Computed values

With r2SCAN, we obtain for Y5ZrAl3Si6 [Cmmm] a bulk modulus of 99 GPa. With r2SCAN, we obtain for Co3LiO6 [C2/m] a bulk modulus of 86 GPa. With r²SCAN+rVV10, we obtain for Al2SbAs [Pmm2] a bulk modulus of 65 GPa. With r2SCAN, we obtain for AgCu4Ho [F-43m] a bulk modulus of 123 GPa. Calculations on TiPd3Cu2 [P-3m1] with r2SCAN yield a bulk modulus of 179 GPa. With r2SCAN, we obtain for Sn2Ta4GeC2 [P-6m2] a bulk modulus of 161 GPa. Calculations on K2PdSi5S12 [P4/mbm] with r2SCAN yield a bulk modulus of 15 GPa. Calculations on Sr3(BO3)2 [R-3c] with PBEsol yield a bulk modulus of 77 GPa. Calculations on HfCaTeO6 [P312] with r²SCAN+rVV10 yield a bulk modulus of 110 GPa. Calculations on Cs3SeS4 [P-1] with r²SCAN+rVV10 yield a bulk modulus of 12 GPa. With PBEsol, we obtain for PtSi15O32 [C2/m] a bulk modulus of 290 GPa. Calculations on TiAsTe4 [Cm] with r²SCAN+D4 yield a bulk modulus of 32 GPa.